Si (Fd-3m) with B on 3.12% of the Si sites (1.5×10²¹ cm⁻³), periodic array of neutral dopants, at the undoped r2SCAN lattice, no spin-orbit coupling; r²SCAN (remark: not checked against measurements); E_V(doped) − E_V(undoped) with the host cores aligned 0.151 eV; unfolded spectral weight of the valence band maximum 99 %; fraction of the valence band edge state on boron 4.3 %; dopant-induced CB edge shift (host-core reference) 0.134 eV; unfolded weight at the conduction band edge E_c 99 %; B character of the CBM 1.3 %
3C-SiC (space group F-43m) with 0.926% of the Si atoms replaced by Ge (4.5×10²⁰ cm⁻³), periodic neutral impurities, r2SCAN lattice of the undoped host, spin-orbit coupling neglected; r²SCAN (remark: not checked against measurements); E_V(doped) − E_V(undoped) with the host cores aligned 0.003 eV; unfolded spectral weight of the valence band maximum 100 %; fraction of the valence band edge state on germanium 0.4 %; dopant-induced CB edge shift (host-core reference) 0.006 eV; unfolded weight at the conduction band edge E_c 100 %; Ge character of the CBM 0.7 %
β-Ga2O3:Tl (C2/m) with [Tl] = 1.6×10²¹ cm⁻³ (4.17% of the Ga sites), neutral dopant in a periodic supercell, site coordinated by 6 O, undoped r2SCAN lattice parameters, C_s site symmetry, without SOC; TASK on r2SCAN geometries (remark: not checked against measurements); E_V(doped) − E_V(undoped) with the host cores aligned 0.003 eV; unfolded spectral weight of the valence band maximum 82 %; fraction of the valence band edge state on thallium 2.7 %; dopant-induced CB edge shift (host-core reference) -0.273 eV; unfolded weight at the conduction band edge E_c 91 %; Tl character of the CBM 16 %
3C-SiC (space group F-43m) with 1.56% of the Si atoms replaced by Sn (7.6×10²⁰ cm⁻³), periodic neutral impurities, r2SCAN lattice of the undoped host, spin-orbit coupling neglected; TASK on r2SCAN geometries (remark: not checked against measurements); E_V(doped) − E_V(undoped) with the host cores aligned 0.016 eV; unfolded spectral weight of the valence band maximum 95 %; fraction of the valence band edge state on tin 1.9 %; dopant-induced CB edge shift (host-core reference) 0.011 eV; unfolded weight at the conduction band edge E_c 99 %; Sn character of the CBM 2.1 %
InGaZnO4 (R3m) with Al on 11.1% of the Zn sites (1.4×10²¹ cm⁻³), crystal with Ga and Zn in separate layers, periodic array of neutral dopants, at the undoped r2SCAN lattice, no spin-orbit coupling; HSE06 on r2SCAN geometries (remark: not checked against measurements); E_V(doped) − E_V(undoped) with the host cores aligned -0.127 eV; unfolded spectral weight of the valence band maximum 72 %; fraction of the valence band edge state on aluminum 0.1 %; dopant-induced CB edge shift (host-core reference) -0.182 eV; unfolded weight at the conduction band edge E_c 100 %; Al character of the CBM 0.7 %
SiGe:N (F-43m, N_N = 3.7×10²⁰ cm⁻³, 1.56% of Ge sites), ordered alloy, periodic dopants (q = 0, site sym. 3m), undoped r2SCAN cell, w/o SOC; TASK on r2SCAN geometries (remark: not checked against measurements); E_V(doped) − E_V(undoped) with the host cores aligned -0.024 eV; unfolded spectral weight of the valence band maximum 94 %; fraction of the valence band edge state on nitrogen 0.7 %; spin splitting at the top of the valence band (E_minority − E_majority) -0.011 eV
β-Ga2O3:Ge (C2/m) with [Ge] = 3.2×10²¹ cm⁻³ (8.33% of the Ga sites), neutral dopant in a periodic supercell, site coordinated by 4 O, undoped r2SCAN lattice parameters, C_s site symmetry, without SOC; r²SCAN (remark: not checked against measurements; another form is close in energy, and other methods may prefer it); E_V(doped) − E_V(undoped) with the host cores aligned -0.097 eV; unfolded spectral weight of the valence band maximum 95 %; fraction of the valence band edge state on germanium 0.2 %; dopant-induced CB edge shift (host-core reference) -0.388 eV; unfolded weight at the conduction band edge E_c 94 %; Ge character of the CBM 11 %
Si3Ge (P-4m2) with N on 4.17% of the Si sites (1.5×10²¹ cm⁻³), ordered alloy, periodic array of neutral dopants, site beside 4 Si, at the undoped r2SCAN lattice, site symmetry m, no spin-orbit coupling; HSE06 on r2SCAN geometries (remark: not checked against measurements; another form is close in energy, and other methods may prefer it); E_V(doped) − E_V(undoped) with the host cores aligned -0.057 eV; unfolded spectral weight of the valence band maximum 81 %; fraction of the valence band edge state on nitrogen 3.1 %; spin splitting at the top of the valence band (E_minority − E_majority) -0.052 eV; dopant-induced CB edge shift (host-core reference) 0.016 eV; unfolded weight at the conduction band edge E_c 93 %